gallium nitride (GaN), lithium–phosphorus complex (Li_{Ga}–P_{N}), net charge -2 e / r²SCAN (remark: such values missed their lab check) / initial-state N 1s binding-energy shift from the perfect crystal (mean over 3 atoms 2.4 Å from the defect's centre) -1.92 eV / initial-state N 1s binding-energy shift from the perfect crystal (one atom 3.8 Å from the defect's centre) -0.70 eV
Zn/O co-substituted wurtzite Al₀.₆₇Sc₀.₃₃N (4.17% of cation sites Zn, 4.17% of anion sites O), unstressed, one Al₃₀Sc₁₆Zn₂N₄₆O₂ SQS, uniform polarity inversion across the flat-layer hexagonal state / r2SCAN+rVV10 / volume per cation site (at the transition state) 22.07 Å³ / c/a ratio (at the transition state) 1.288 / calculated band gap (at the transition state) 2.0 eV
o-hafnia (space group Pca2₁), fluorine–zirconium complex (F_{O}–Zr_{Hf}), most stable configuration of each charge state / DD-r2SCAN (remark: the supercell may bias an open shell's anisotropy; not checked against measurements) / lowest principal value of the elastic dipole (positive if it expands the crystal) (charge 0) 1.9 eV / middle principal value of the elastic dipole (positive if it expands the crystal) (charge 0) 4.8 eV / highest principal value of the elastic dipole (positive if it expands the crystal) (charge 0) 10.0 eV
surface reaction cyclo[CH(SiI₂)CHCHCHCH]* → cyclo[CH(SiI)CHCHCHCH]* + I* over the Si-terminated (021) facet of C49-phase TiSi₂ (axes a < c < b) / RPBE//rev-vdW-DF2 (remark: not checked against measurements) / reaction energy (each species adsorbed separately) -1.23 eV
gallium zinc oxide (amorphous, 1 Ga per 2 Zn), H atom (of a hydroxyl; nearest O at 1.025 and 1.52 Å; its O has Ga at 1.92 Å (which has 4 O), Zn at 2.01 Å (4 O), Zn at 2.28 Å (5 O)) at interstitial H (charge +1; as a hydroxyl; nearest metals Ga at 2.2 Å, Ga at 2.4 Å, Zn at 2.5 Å, Zn at 2.7 Å and Zn at 2.9 Å) / r²SCAN (remark: such values missed their lab check, which had only other elements; a learned potential made the glass) / quadrupole coupling C_Q of ²H 0.144 MHz / field-gradient asymmetry η 0.17
interstitial H in a non-crystalline In-Sn-Zn mixed oxide (In:Sn:Zn = 3:1:2 by moles of metal) / HSE (remark: a learned potential made the glass; not checked against measurements) / standard deviation over sites of the lowest single-hop barrier (charge +1, the proton moves to another O) 0.21 eV
a 6-atom Al cluster on β-Si3N4(10-10) with 4.5 NH2 and 4.5 NH per nm², lowest form found, unreacted with the surface / HSE06+D3(BJ)//r2SCAN+rVV10 (remark: the same calculation in r2SCAN+rVV10 missed its lab check) / binding energy per atom against free atoms (positive if bound) 2.53 eV / energy to split into adsorbed clusters of 4 and 2 atoms 1.64 eV
La at the Σ3 (111)[1-10] symmetric tilt grain boundary in fcc Cu, substituting for Cu 2.1 Å from the boundary plane, one solute atom per 0.66 nm² / r²SCAN (remark: this method missed its lab check) / segregation energy from a substitutional site in bulk Cu (negative if bound) 0.16 eV
reaction of adsorbed Ir(CH₂CHCH₂)₃ with adsorbed O to give adsorbed Ir(CH₂CHCH₂)₂(CH₂CHCH) and adsorbed OH on Ir(111) pre-covered with 5.0 O atoms per nm², A = 1.61 nm² / r2SCAN+rVV10//rev-vdW-DF2 (remark: the same calculation in rev-vdW-DF2 missed its lab check on clean surfaces' barriers; the barrier may be too high, as the path starts above the reactants' lowest state; the clean surface's cell may differ in width; it binds differently on the clean surface) / energy of the transition state less that on the clean surface, both relative to the gas 0.67 eV
acetic acid adsorbed on fluorinated anatase TiO2(001), with 4.7 terminal F per nm², molecular adsorption, coverage 0.78 nm⁻² / RPBE-D3//r2SCAN+rVV10 (remark: not checked against measurements; the real surface's reconstruction is left out) / adsorption energy (negative if bound) -0.87 eV
TiN(001)/m-ZrO₂(010)/TiN(001) stack, Ti atom (bonded to 5 N at 2.08 to 2.14 Å and 1 O at 2.09 Å; bonded to the added O; 2.1 Å into the electrode from the electrode's outer plane) at O on N's site (in the electrode's outer plane) in a stack / LAK ΔSCF on r2SCAN geometries (remark: atoms' shifts narrowly missed their lab check; one small model of the interface; the stack has a lower, rebuilt form; the stack's own moments are left out) / core-level Ti 2p binding-energy shift (relative to the same atom without the defect) 0.11 eV
gas-phase ligand-exchange reaction SiH₂(CH₃)₂ + AlH₃ → SiH₃CH₃ + AlH₂(CH₃) / ωB97X-D3(BJ) / Si-C distance (reacting bond in the first reactant) 1.87 Å / Si-C Mayer bond order (reacting bond in the first reactant) 1.10 / Hirshfeld charge on the Si in the first reactant 0.34 e / Al-H distance (reacting bond in the second reactant) 1.59 Å / Al-H Mayer bond order (reacting bond in the second reactant) 0.95 / Hirshfeld charge on the Al in the second reactant 0.49 e
trigonal ditantalum nitride (Ta₂N) (space group P-31m), chromium interstitial migration / PBEsol on r2SCAN geometries (remark: not checked against measurements) / migration barrier (within the (001) plane) 0.77 eV / migration barrier (in all three dimensions) 0.91 eV / solution energy at the highest saddle (against bulk Cr) 7.06 eV / energy of the true interstitial above the lowest form, where it takes a host atom's site 0.04 eV / migration barrier as a true interstitial, never resting on a host atom's site 0.73 eV
indium zinc oxide (amorphous, 1 In per 1 Zn), Zn atom (neighbours O at 1.92, 1.96, 2.00 and 2.07 Å; nearest metal Zn at 2.81 Å), melt-quench model no. 5, without defects / LAK ΔSCF on r2SCAN geometries (remark: not checked against measurements; a learned potential made the glass) / core-level Zn 2p binding-energy shift (relative to its element's mean in the defect-free film) -0.16 eV
cation-codoped polar orthorhombic HfO₂ containing Y (12.5% of cation sites) and W (6.25% of cation sites), zero stress, one Hf₂₆Y₄W₂O₆₄ special quasirandom structure (SQS) / r2SCAN+rVV10 / effective coordination number of Y 6.7 / mean bond length of Y 2.261 Å / effective coordination number of Hf 6.6 / mean bond length of Hf 2.129 Å / effective coordination number of W 5.6 / mean bond length of W 1.935 Å
aluminum nitride (AlN), cobalt incorporated on the aluminum sublattice (Co_{Al}), charge -2, spin 1, about C1 symmetry, nucleus: Al with 4 N at 1.81 to 1.92 Å, 3.02 Å from the atom with the most spin / DD-PBE0 on HSE06 geometries / quadrupole coupling eQVzz/h of ²⁷Al -7.51 MHz / net spin on the atom (in its Voronoi cell) -0.008 electrons